First-principles data

compound; case; theory; remark; result
gaseous CrCp2; name: bis(cyclopentadienyl)chromium; B2GP-PLYP-D3(BJ)//ωB97X-D3(BJ); this method's mean absolute error is over its lab check's limit; AIE 5.36 eV
gaseous NbF4(CO); name: carbonyltetrafluoroniobium; ωB97M-V//ωB97X-D3(BJ); not checked against measurements; AIE 7.89 eV
gaseous CH2SH; name: sulfanylmethyl radical; r2SCAN-D4//ωB97X-D3(BJ); -; AIE 7.73 eV
gaseous TiF3(NHMe2); name: (dimethylamine)trifluorotitanium; ωB97M-V//ωB97X-D3(BJ); not checked against measurements; AIE 6.94 eV
gaseous GaCl2(NSi2H6); name: dichloro(disilylamido)gallium; CCSD(T)//ωB97X-D3(BJ); not checked against measurements; "AIE 9.53 eV; vertical EA 0.22 eV; adiabatic electron affinity 1.65 eV; VDE (anion) 3.09 eV"
gaseous WO2(NH2)2; name: diamidodioxotungsten; B2GP-PLYP-D3(BJ)//ωB97X-D3(BJ); not checked against measurements; "AIE 9.77 eV; adiabatic electron affinity 0.48 eV; VDE (anion) 1.86 eV"
gaseous GeH(SiH3); name: hydrido(silyl)germanium; PBE0-D3(BJ)//ωB97X-D3(BJ); not checked against measurements; "IP_ad (cation rearranges during geometry optimization) 7.95 eV; vertical EA 1.52 eV; adiabatic electron affinity 1.65 eV; VDE (anion) 1.71 eV"
gaseous GaFBr2; name: dibromofluorogallium; B2GP-PLYP-D3(BJ)//ωB97X-D3(BJ); not checked against measurements; "AIE 10.82 eV; vertical EA 0.65 eV; adiabatic electron affinity 1.91 eV; VDE (anion) 3.14 eV"
gaseous Co(CO)2(NO); name: dicarbonyl(nitrosyl)cobalt; B2GP-PLYP-D3(BJ)//ωB97X-D3(BJ); not checked against measurements; "AIE 7.30 eV; vertical EA 1.00 eV; adiabatic electron affinity 1.67 eV; VDE (anion) 1.83 eV"
gaseous MoF4(OH); name: tetrafluoro(hydroxo)molybdenum; ωB97M-V//ωB97X-D3(BJ); "not checked against measurements; a structure keeps a stray imaginary mode"; AIE 9.66 eV
gaseous TiFCl3; name: trichlorofluorotitanium; PBE0-D3(BJ)//ωB97X-D3(BJ); not checked against measurements; "AIE 11.29 eV; vertical EA 2.05 eV; adiabatic electron affinity 2.65 eV; VDE (anion) 3.18 eV"
gaseous BHCl; name: chlorohydridoboron; CCSD(T)//ωB97X-D3(BJ); -; AIE 7.54 eV
gaseous CoI(CO)2; name: dicarbonyliodocobalt; PBE0-D3(BJ)//ωB97X-D3(BJ); "not checked against measurements; a ground state's spin is unsure"; AIE 8.45 eV
gaseous H2O2; name: hydrogen peroxide; r2SCAN-D4//ωB97X-D3(BJ); -; AIE 10.29 eV
gaseous RhH(OAc); name: (acetato)hydridorhodium; ωB97M-V//ωB97X-D3(BJ); not checked against measurements; AIE 7.91 eV
gaseous BEtCl; name: chloro(ethyl)boron; CCSD(T)//ωB97X-D3(BJ); -; AIE 6.60 eV
gaseous ZrF4(CO); name: carbonyltetrafluorozirconium; r2SCAN-D4//ωB97X-D3(BJ); "not checked against measurements; DFT may falsely share the charge between the ion's pieces"; adiabatic ionization energy (cation is a weakly bound complex of fragments) 11.80 eV
gaseous Zr(iPr)(OMe)2; name: isopropyldimethoxozirconium; ωB97M-V//ωB97X-D3(BJ); not checked against measurements; IP_ad (cation rearranges during geometry optimization) 5.44 eV
gaseous WO2Et2; name: diethyldioxotungsten; B2GP-PLYP-D3(BJ)//ωB97X-D3(BJ); not checked against measurements; "IP_ad (cation rearranges during geometry optimization) 9.34 eV; vertical EA 0.40 eV; adiabatic electron affinity 1.06 eV; VDE (anion) 1.68 eV"
gaseous Zn(OiPr); name: isopropoxozinc; ωB97M-V//ωB97X-D3(BJ); "not checked against measurements; the ion is at best metastable"; AIE 8.06 eV
gaseous RuH2(CO); name: carbonyldihydridoruthenium; CCSD(T)//ωB97X-D3(BJ); "not checked against measurements; a ground state's spin is unsure"; IP_ad (cation rearranges during geometry optimization) 8.29 eV
gaseous TiEtCl; name: chloro(ethyl)titanium; PBE0-D3(BJ)//ωB97X-D3(BJ); not checked against measurements; "AIE 6.78 eV; vertical EA 0.48 eV"
gaseous SI; name: sulfur monoiodide; CCSD(T)//ωB97X-D3(BJ); -; AIE 9.00 eV
gaseous SiO2; name: silicon dioxide; r2SCAN-D4//ωB97X-D3(BJ); -; AIE 12.34 eV